At the hybrid DFT (HSE06) level, ZrNbAlC [P-3m1] (remark: doubtful: it includes the strain energy of another functional's geometry) shows a ΔE_f of -0.71 eV per atom.